Calculated properties

We ran r2SCAN on rhombohedral AsCa2I (R-3m) and found that its formation energy is -1.65 eV per atom.
We ran HSE06 on rhombohedral SSe3Zn4 (R3m) and found that its formation energy is -0.89 eV per atom.